Q: What does r2SCAN+rVV10 give for Al(100) on top of PdSi(011)?
A: The ideal work of separation is 2.15 J m⁻², the shortest film–substrate distance is 2.41 angstrom and the ΔΦ (Al relative to PdSi) is -0.522 eV.

Task: estimate the r2SCAN+rVV10 result for Ru(0001) on Si-ended La2SiO5(010) (X1 oxyorthosilicate structure) (remark: this method failed a lab check: a work of adhesion's change between two substrates).
Answer: ideal work of separation 1.18 J m⁻², interfacial work of adhesion (bounded above by 2γ of the metal) 1.18 J m⁻² and wetting angle 129 °

Q: What does r2SCAN+rVV10 give for Cu(111) on top of Al5C3N(0001) (remark: this method failed a lab check: work of separation)?
A: The ideal work of separation is 1.40 J m⁻².

Task: estimate the r2SCAN+rVV10 result for BaSiN2(010) on top of hexagonal MoS2(0001).
Answer: ideal work of separation 0.567 J m⁻², shortest film–substrate distance 3.31 angstrom and interface dipole Δ -2.77 eV

Task: estimate the r2SCAN+rVV10 result for I41/amd Sn(100) on P63/mcm Sc5Si3(10-10).
Answer: ideal work of separation 2.11 J m⁻², shortest film–substrate distance 2.78 angstrom and ΔΦ (Sn relative to Sc5Si3) 0.984 eV

Task: estimate the r2SCAN+rVV10 result for RuO2(110) on top of NiSi(011), fit 2.
Answer: ideal work of separation 2.63 J m⁻², shortest film–substrate distance 1.67 angstrom and ΔΦ (RuO2 relative to NiSi) 0.758 eV

Q: What does r2SCAN+rVV10 give for hexagonal CdS(0001)A on top of BaMg2Bi2(0001)?
A: The ideal work of separation is 0.937 J m⁻², the shortest film–substrate distance is 2.59 angstrom and the interface dipole Δ is 0.703 eV.

Q: What does r2SCAN+rVV10 give for MgMoN2(10-10) on top of InGa3N4(010) [wurtzite (11-20)]?
A: The ideal work of separation is 1.45 J m⁻², the shortest film–substrate distance is 1.95 angstrom and the interface dipole Δ is -0.722 eV.

Task: estimate the r2SCAN+rVV10 result for hexagonal Co(0001) on top of PbSe(111) (remark: this method failed a lab check: work of separation).
Answer: ideal work of separation 0.750 J m⁻²

Task: estimate the r2SCAN+rVV10 result for HfRu(110) on top of HfS2(0001) (remark: this method failed a lab check: work of separation).
Answer: ideal work of separation 1.82 J m⁻²

Q: What does r2SCAN+rVV10 give for HoAs(100) on top of HfB2(10-11)?
A: The ideal work of separation is 1.76 J m⁻², the shortest film–substrate distance is 2.14 angstrom and the ΔΦ (HoAs relative to HfB2) is -0.370 eV.

Q: What does r2SCAN+rVV10 give for Al(100) on top of CaCN2(11-20), fit 4 (remark: this method failed a lab check: work of separation)?
A: The ideal work of separation is 0.705 J m⁻².

Q: What does r2SCAN+rVV10 give for P4/nmm LaCuOS(102) on I-42d CuInSe2(110)?
A: The ideal work of separation is 0.793 J m⁻², the shortest film–substrate distance is 2.03 angstrom and the interface dipole Δ is -1.09 eV.

Q: What does r2SCAN+rVV10 give for Au(111) on top of Pd3B(001)?
A: The ideal work of separation is 2.54 J m⁻², the shortest film–substrate distance is 2.22 angstrom and the ΔΦ (Au relative to Pd3B) is 0.297 eV.

Task: estimate the r2SCAN+rVV10 result for Bi2Se3(0001) on top of ScNbO4(010).
Answer: ideal work of separation 0.334 J m⁻², shortest film–substrate distance 2.99 angstrom and interface dipole Δ -0.242 eV

Task: estimate the r2SCAN+rVV10 result for P6/mmm HfB2(10-11) on P4/nmm AcOBr(001) (remark: this method failed a lab check: work of separation).
Answer: ideal work of separation 0.386 J m⁻²